Computed values

| crystal | space group | method | result |
|---|---|---|---|
| MgAg<sub>2</sub>Sb | No. 123 | r2SCAN meta-GGA | field gradient Vzz (Sb) 18.0 ×10²¹ V/m²; field gradient's asymmetry (Sb) 0.00; quadrupole coupling size (Sb) 237 MHz; highest NQR line (Sb) 71.1 MHz |
| Sc2FeZn | P4/mmm | r2SCAN + spin-orbit coupling | magnetic anisotropy constant -0.77 MJ/m³; magnetic anisotropy energy -0.34 meV per magnetic atom; spin magnetisation 0.21 T |
| Ba2PoF2 | I4/mmm | r2SCAN+rVV10 shifted to the HSE06 gap | onset of direct absorption at 1 per μm 2.92 eV; calculated onset above band gap 0.09 eV; onset of direct absorption at 10 per μm 3.51 eV; direct absorption at 589 nm 0.00 per μm; efficiency of an ideal solar cell 0.5 μm thick by direct absorption 5.2 % |
| RhGa<sub>6</sub> | No. 15 | r2SCAN meta-GGA | nearest neighbours (Ga–Ga) 2.53 Å; nearest neighbours (Rh–Ga) 2.54 Å |
| Cs2TiF5 | Pmmm | r2SCAN+U | nearest neighbours (Ti–F) 1.95 Å; nearest neighbours (Cs–F) 3.12 Å |
| MnOF | No. 92 | r2SCAN+U | formation energy -2.38 eV/atom |
| Li<sub>3</sub>Mn<sub>2</sub>PaSe<sub>6</sub> | No. 12 | r2SCAN shifted to the HSE06 gap | refractive index at 589 nm (perpendicular to the ab plane) 2.73; refractive index at 589 nm (along b) 3.05; refractive index at 589 nm (along a) 3.06 |
| NaCu4S4 | P-3m1 | r2SCAN meta-GGA | electrons per atom (filled shells, Cu 3d) 9.7; band centre from the Fermi level (filled shells, Cu 3d) -2.47 eV; electrons per atom (filled shells, S 3p) 4.8; band centre from the Fermi level (filled shells, S 3p) -4.40 eV |
| TiRhPdCu | No. 216 | r2SCAN meta-GGA | interband ε2 (3 eV) 34; interband ε2 (5 eV) 8.9 |
| Mn<sub>2</sub>NiPd<sub>5</sub> | No. 139 | r2SCAN meta-GGA | mean Bader charge (Mn) 0.93 e; mean Bader charge (Ni) 0.09 e; mean Bader charge (Pd) -0.39 e |
| Sc<sub>4</sub>PdGaAl<sub>2</sub> | No. 166 | r2SCAN meta-GGA | quadrupole coupling size (Ga) 2.83 MHz; highest NQR line (Ga) 1.42 MHz; field gradient Vzz (Al) 0.11 ×10²¹ V/m²; field gradient's asymmetry (Al) 0.00; quadrupole coupling size (Al) 0.403 MHz; highest NQR line (Al) 0.121 MHz |
| Ti<sub>4</sub>NbIr<sub>3</sub> | No. 47 | r2SCAN meta-GGA | resistivity times mean free path along worst axis 29.4 ×10⁻¹⁶ Ω m² |